We ran r2SCAN+rVV10 on ordered GeS1.5Se0.5 (Pm) (remark: doubtful) and found that its average electron effective mass is 0.43 m_0.

We ran MACE-MPA-0 (machine-learned potential) on LaCu2Ni3 (P6/mmm) and found that its cell volume per atom is 15 Å^3/atom.